First-principles data

Pa2Pb3Se8 (No. 12) / r2SCAN+rVV10 shifted to the HSE06 gap / calculated absorption onset relative to the band gap 0.47 eV / optical absorption edge at 10 μm⁻¹ (direct transitions only) 2.50 eV / α_dir(589 nm) 1.9 per μm / ideal solar cell efficiency for a 0.5 μm thick absorber with direct absorption only 17.2 %
CuPdCo (No. 129) / r2SCAN meta-GGA / avg. Bader charge (Co) 0.24 e / avg. Bader charge (Pd) -0.37 e / avg. Bader charge (Cu) 0.13 e
Ca2MgWO6 (P21/c) / r2SCAN meta-GGA / hole effective mass at 7 degrees from the direction perpendicular to the bc plane 6.4 m₀ / hole mass 7° off the c-axis 16 m₀ / hole effective mass along the b axis 20 m₀
ordered Hf0.75Zr0.25Ir3 (No. 123) / r2SCAN meta-GGA / plasma frequency 5.77 eV / RMS Fermi velocity 5.49 ×10⁵ m/s / ρ0 × λ 8.89 ×10⁻¹⁶ Ω m² / lowest plasma frequency ωp 5.55 eV / ωp,max 5.88 eV / resistivity scaling figure of merit ρλ for the best axis 8.55 ×10⁻¹⁶ Ω m²
FeNi4Li5O10 (No. 12) / r2SCAN+U / dNN(Ni–O) 1.90 Å / dNN(Fe–O) 2.00 Å / dNN(Li–O) 2.06 Å
Au2CaF12 (No. 5) / r2SCAN+SOC / energy separation of the spin-split valence bands 17 meV / valence-band spin-splitting constant 0.09 eV Å / conduction-electron spin splitting 2 meV
CuPd4Sc (No. 12) / r2SCAN meta-GGA / ρλ along the worst axis 24.6 ×10⁻¹⁶ Ω m²
PtPoBr2 (No. 11) / r2SCAN+rVV10 / heat of formation -0.4 eV atom⁻¹
Y(SeO3)F (P21/m) / r2SCAN meta-GGA / dNN(Se–O) 1.67 Å / dNN(Y–F) 2.19 Å
K2Cu3Se4O12 (No. 2) / r2SCAN+U / O 2p PDOS per atom integrated over occupied states 5.0 / O 2p-band center vs. VBM (occupied states) -2.86 eV
YRu2Ge2B (P4/mmm) / r2SCAN meta-GGA / intensity reflection coefficient at 450 nm 39 % / intensity reflection coefficient at 550 nm 40 % / intensity reflection coefficient at 633 nm 43 % / intensity reflection coefficient at 650 nm 44 %
CuMnCr4S8 (F-43m) / r2SCAN meta-GGA / on-site magnetic moment m_Cu -0.18 μB / on-site magnetic moment m_Mn 4.00 μB / on-site magnetic moment m_Cr 2.80 μB
Pd12Au3Sn (P4/mmm) / r2SCAN meta-GGA / mean Bader atomic volume of palladium 15.3 Å³ / mean Bader atomic volume of gold 17.3 Å³ / mean Bader atomic volume of tin 15.0 Å³
InPd2Mg8 (No. 12) / r2SCAN meta-GGA / intensity reflection coefficient at 450 nm 83 % / intensity reflection coefficient at 550 nm 84 % / intensity reflection coefficient at 633 nm 83 % / intensity reflection coefficient at 650 nm 83 %
Y2CoNiSn4 (Pm) / r2SCAN meta-GGA / EFG tensor eigenvalue Vzz for Co -1.53 ×10²¹ V/m² / asymmetry parameter of the electric field gradient at Co 0.15 / unsigned quadrupole coupling constant (QCC) of Co 15.6 MHz / Co NQR frequency ν_NQR (highest line) 3.33 MHz / EFG tensor eigenvalue Vzz for Ni -1.14 ×10²¹ V/m² / asymmetry parameter of the electric field gradient at Ni 0.27
Nb2TiC2 (No. 15) / r2SCAN meta-GGA / elastic constant C44 117 GPa / elastic constant C55 122 GPa / elastic constant C66 88.9 GPa / elastic constant C15 6.3 GPa / elastic constant C25 -34.8 GPa / elastic constant C35 8.9 GPa
C7H13NO4 (No. 7) / r2SCAN+rVV10 / C 2p PDOS per atom integrated over occupied states 2.6 / C 2p-band center vs. VBM (occupied states) -5.08 eV / H 1s PDOS per atom integrated over occupied states 0.6 / H 1s-band center vs. VBM (occupied states) -4.98 eV / O 2p PDOS per atom integrated over occupied states 4.5 / O 2p-band center vs. VBM (occupied states) -3.16 eV
TbLiCs2Cl6 (No. 225) / r2SCAN+rVV10 shifted to the HSE06 gap / optical absorption edge at 10 μm⁻¹ (direct transitions only) 6.69 eV / α_dir(589 nm) 0.00 per μm / ideal solar cell efficiency for a 0.5 μm thick absorber with direct absorption only 0.0 %
In2MnK2O6 (No. 12) / r2SCAN+U / EFG tensor eigenvalue Vzz for K -4.94 ×10²¹ V/m² / asymmetry parameter of the electric field gradient at K 0.07 / unsigned quadrupole coupling constant (QCC) of K 7.21 MHz / K NQR frequency ν_NQR (highest line) 3.61 MHz / EFG tensor eigenvalue Vzz for Mn 0.88 ×10²¹ V/m² / asymmetry parameter of the electric field gradient at Mn 0.91
ErTbGeBr2 (No. 156) / r2SCAN+rVV10 / in-plane (ab) hole effective mass 0.71 m₀ / c-axis hole mass mh,c 16 m₀
Bi2W2O9 (Pbcn) / r2SCAN meta-GGA / dE_g/dP -59.3 meV/GPa / calculated change in band gap per unit volumetric strain 4.04 eV / calculated direct band gap deformation potential ∂Eg,dir/∂ln V 3.58 eV / inverse volume compressibility 68.1 GPa
C17H15CdNO6 (C2/c) / r2SCAN+rVV10 / EFG tensor eigenvalue Vzz for N -6.36 ×10²¹ V/m² / asymmetry parameter of the electric field gradient at N 0.11 / unsigned quadrupole coupling constant (QCC) of N 3.15 MHz / N NQR frequency ν_NQR (highest line) 2.45 MHz / EFG tensor eigenvalue Vzz for Cd 11.1 ×10²¹ V/m² / asymmetry parameter of the electric field gradient at Cd 0.82
ScNbC2 (R-3m) / r2SCAN meta-GGA (remark: metallic, and in good metals electrons carry most of the heat) / electronic part of the thermal conductivity at 300 K derived from the electrical resistivity via the W–F law 28 W/(m K) / Pugh's ratio B/G 1.34 / longitudinal sound velocity vL 9.06 km s⁻¹ / vt 5.54 km s⁻¹ / average sound velocity 6.12 km s⁻¹ / θD 801 K / glass limit of κ_lat 2.2 W/(m K)
Al9FeSr (No. 194) / r2SCAN meta-GGA / net spin moment 0.0 μB/atom